Simulation summary

Q: What does PBE with harmonic transition-state theory and trapping give for H in Cu containing 100 ppm Ca at 155 °C?
A: The log₁₀ of the effective diffusivity D_eff in m²/s is -10.58.